Computed values

hexagonal Ca2NiZn2P3 (P63/mmc); r²SCAN; bulk modulus K: 81 GPa